{"formula": "BaBiSe2F", "sg": "P4/nmm, no. 129", "case": "+1.5% uniaxial strain along [110], other dimensions held", "xc": "DFT (r2SCAN)", "remark": "doubtful: two programs disagree under PBEsol", "reciprocal of the direction-averaged inverse hole effective mass [mₑ]": 0.348}
{"formula": "yttrium oxyiodide", "sg": "P4/nmm, no. 129", "xc": "rVV10", "computed energy gap [eV]": 3.3}
{"formula": "La2BiTe", "sg": "Pmmn, no. 59", "xc": "r²SCAN+SOC", "cell volume per atom [Å³/atom]": 36}
{"formula": "Mn2IrCo2PtAl2", "sg": "P-4m2, no. 115", "xc": "DFT (r2SCAN)", "unit-cell parameter a [Å]": 4.188, "lattice parameter c [Å]": 5.914, "ρ [g/cc]": 10.71, "mean nearest-neighbor separation [Å]": 2.557}
{"formula": "double perovskite La2FeCoO6", "sg": "R-3, no. 148", "case": "-2.25% uniaxial strain along [0001], other dimensions held", "xc": "SCAN", "magnetic moment [μB per atom]": 0.5}
{"formula": "Hg2Zn5S5Se2", "sg": "R3m, no. 160", "case": "+0.8% biaxial strain in the (0001) plane", "xc": "DFT (r2SCAN)", "cell volume per atom [Å³/atom]": 22}
{"formula": "Ir3Co", "sg": "I4/mmm, no. 139", "case": "-2% uniaxial strain along [001]", "xc": "DFT-PBEsol", "magnetic moment [μB per atom]": 0.3}
{"formula": "Rb2TaBr6", "sg": "Fm-3m", "xc": "SevenNet-l3i5 (machine-learned potential)", "lowest q = 0 optical phonon frequency ν_opt (minus sign if imaginary) [cm^-1]": 15.70}
{"formula": "In2GaYN4", "sg": "Amm2", "xc": "PET-OMat-S (machine-learned potential)", "remark": "without LO-TO splitting", "highest-frequency Γ mode without LO–TO splitting [cm^-1]": 616}
{"formula": "BaMgSn2O6", "sg": "R3, no. 146", "xc": "hybrid DFT (HSE06)", "cell volume per atom [Å³/atom]": 13}
{"formula": "1T-titanium diselenide", "sg": "P-3m1, no. 164", "case": "+1.5% uniaxial strain along [1-100], other dimensions held", "xc": "r²SCAN+D3(BJ)", "D(E) averaged from about 0.2 eV below to about 0.2 eV above EF [states/eV per atom]": 0.211, "average electron speed at the Fermi level [10⁵ m/s]": 2.989, "E(ε) − E(0) [meV/atom]": 1.716, "uniaxial stress (tension positive) [GPa]": 1.802}
{"formula": "In5Al3P4Sb4", "sg": "R3m, no. 160", "xc": "BEEF-vdW", "cell volume per atom [Å³/atom]": 29}
{"formula": "Ga2TeSe", "sg": "P-6m2", "xc": "MACE-MPA-0+D3(BJ) (machine-learned potential)", "arithmetic mean of the Voigt and Reuss shear moduli [GPa]": 19.28, "VRH-averaged elastic modulus E [GPa]": 48.22, "highest Γ-point phonon frequency of the simulation cell [cm^-1]": 274.5, "ΔE vs. P63mc order [meV/atom]": 4.879, "polycrystalline Poisson's ratio ν (Hill average)": 0.251}
{"formula": "Sc2Hg3Sb4", "sg": "P-43m, no. 215", "case": "+3.6% uniaxial strain along [110], other dimensions held", "xc": "vdW-DF2", "computed direct band gap [eV]": 0.525}
{"formula": "Ca4Hf3RuO12", "sg": "P4/mmm, no. 123", "xc": "SevenNet-0 (machine-learned potential)", "lowest q = 0 optical phonon frequency ν_opt (minus sign if imaginary) [cm^-1]": -145.7}
{"formula": "In5N4P", "sg": "R3m, no. 160", "case": "-1% uniaxial strain along [11-20]", "xc": "DFT-PBEsol", "D(E) averaged from about 0.2 eV below to about 0.2 eV above EF [states/eV per atom]": 0.060, "E(ε) − E(0) [meV/atom]": 0.719, "uniaxial stress (tension positive) [GPa]": -1.276}
{"formula": "Ca7In3O2", "sg": "Cmmm", "case": "at 0.5 GPa", "xc": "DFT-PBEsol", "D(E) averaged from about 0.4 eV below to about 0.4 eV above EF [states/eV per atom]": 0.350}
{"formula": "Hf3S2Se2Te2", "sg": "P3m1, no. 156", "xc": "r²SCAN+D3(BJ)", "formation energy from the elements [eV atom⁻¹]": -1.5}
{"formula": "Al3In3P2N3Sb", "sg": "Pmm2, no. 25", "case": "+1% biaxial strain in the (100) plane", "xc": "AM05", "D(E) averaged from about 0.4 eV below to about 0.4 eV above EF [states/eV per atom]": 0.251}
{"formula": "MgMn2SSe2", "sg": "Imm2, no. 44", "xc": "SCAN+rVV10", "remark": "not the ground state; doubtful: it includes the strain energy of another functional's geometry", "formation energy from the elements [eV atom⁻¹]": -1.1}
{"formula": "Cs2AgRhF6", "sg": "Fm-3m, no. 225", "xc": "LDA+U", "remark": "doubtful", "reciprocal of the direction-averaged inverse hole effective mass [mₑ]": 5.412}
{"formula": "MoRuCo", "sg": "Amm2, no. 38", "case": "+1% biaxial strain in the (001) plane, other dimensions held", "xc": "MGGAC", "computed energy gap [eV]": 0.0}
{"formula": "RuFeCoGa", "sg": "F-43m, no. 216", "xc": "hybrid DFT (HSE06)", "D(E) averaged from about 0.4 eV below to about 0.4 eV above EF [states/eV per atom]": 0.482, "electron spin polarization in an energy window around EF [%]": -38.26, "max. atomic spin moment ms [μ_B]": 3.286}
{"formula": "Mn3Co4Pt", "sg": "P-4m2, no. 115", "xc": "DFT-PBEsol", "remark": "doubtful", "cell volume per atom [Å³/atom]": 11}